Simulation summary

Task: estimate the r2SCAN+rVV10 on r2SCAN geometries result for cleavage on the (100) plane of TiSi2 (Cmcm, No. 63) (C49 structure (a < c < b), atoms of the cut plane divided between the halves, one face ending in 1 Ti and 1 Si per cell, the other in 1 Ti and 3 Si per cell) (remark: not checked against measurements; r2SCAN probably overstates the clean faces' magnetism; this cut was chosen for its relaxed work, and a flat one may break fewer bonds).
Answer: unrelaxed cleavage energy (total for both faces) 4.99 J/m2 and maximum traction under rigid separation (estimated at the r2SCAN peak-traction opening) 31.3 GPa